chalcopyrite MgSiN2 (I-42d), (110) surface, 8.1 Å film
functional: DFT (PBE)
electron affinity: 2.75 eV

MoSSe (P-6m2), P substituting for Se, 1 in 8
functional: rVV10
ΔE_sub: 1.15 eV

Al2PAs (R3m)
functional: PBE+D3(BJ)
remark: doubtful: it includes the strain energy of another functional's geometry
formation energy from the elements: -0.49 eV per atom

WSSe (P3m1), neutral W-on-Se antisite (site 2 of 4), 36-atom supercell
functional: rev-vdW-DF2
average outward relaxation of the first-neighbor shell around the defect: -0.157 Å
largest displacement magnitude among host-lattice atoms: 0.158 Å

Ta (Im-3m), (110) surface, 16.4 Å film
functional: DFT (PBEsol)
density of states N(E) averaged over approximately EF ± 0.2 eV: 1.317 states/eV per atom

NaLiNb2O6 (R3), neutral vacant Li site, 40-atom supercell, elemental reference states
functional: PET-OMat-S (machine-learned potential)
E_form: 3.88 eV

Ge5C3 (Cm), (010) surface, 5.0 Å film
functional: DFT (PBEsol)
electron affinity: 4.15 eV

SnGeO4 (Cmmm), neutral Sn-on-Ge antisite, 24-atom supercell
functional: DFT (PBEsol)
average outward relaxation of the first-neighbor shell around the defect: 0.103 Å
largest displacement magnitude among host-lattice atoms: 0.124 Å

MnB2 (P6/mmm), Fe-for-Mn substitution, 1 out of 8
functional: DFT (PBE)
density of states N(E) averaged over approximately EF ± 0.4 eV: 0.264 states/eV per atom
spin polarization P close to the Fermi level: 18.47 %
net spin magnetic moment per cell: 0.822 μ_B
maximum site-projected spin moment: 2.522 μ_B

Y2Ni2SiTe (R3m)
functional: rev-vdW-DF2
theoretical width of the largest electronic gap close to EF: 0.329 eV
theoretical energy gap between occupied and unoccupied states: 0.329 eV

β-ZrI2, nanosheet, 2 monolayers
functional: r²SCAN+rVV10
remark: doubtful: the result may have an error that comes from the set-up or the analysis
electron affinity: 3.81 eV

AgLi5AlSn (R3m), neutral Ag-on-Sn antisite, 32-atom cell, from the pure elements
functional: DFT (PBEsol)
remark: doubtful
E_form: 0.94 eV

InSe (R3m), nanosheet, 1L nanosheet
functional: TPSS
VBM depth below vacuum: 6.07 eV

ScCd3 (P6_3/mmc), (0001) surface plane, slab thickness = 4.9 Å
functional: DFT (PBE)
work function: 3.99 eV

Li2InGa2As (P3m1), Si-for-Ga substitution (next to 1 As, 3 In and 3 Li), 1 out of 12
functional: DFT (PBE)
density of states N(E) averaged over approximately EF ± 0.4 eV: 0.266 states/eV per atom

Ag (C2/m), (100) surface plane, slab thickness = 7.3 Å
functional: DFT (PBEsol)
remark: doubtful: it includes the strain energy of another functional's geometry
surface energy per unit area: 1.17 J m-2
experimental value: Ag (Fm-3m): mean surface energy 1.14 J/m²